DFT results

crystal, symmetry, case, method, remark, ⁹¹Zr Fermi contact term A_iso [MHz]
monoclinic ZrO2, P21/c, "C on O's site, charge +2, spin 1, on the O site with 3 Zr at a mean 2.09 Å, about C1 symmetry, nucleus: Zr with 6 O at 2.03 to 2.19 Å and 1 C at 2.40 Å, 2.4 Å from the atom with the most spin", HSE, this charge is never the stable one; the ground state is unsure; the isotropic part is numerically unsure by about 3 MHz; the isotropic part lacks core polarization, 7.74